DFT results

At the HSE06 hybrid DFT level, monoclinic Ba3NS (C2/m) shows a mass per unit volume of 4.34 g/cm^3 and an energy relative to competing phases of 97 meV/atom.
According to r2SCAN meta-GGA, orthorhombic SrCaAl2 intermetallic (Amm2) has a formation energy from the elements of -0.22 eV per atom.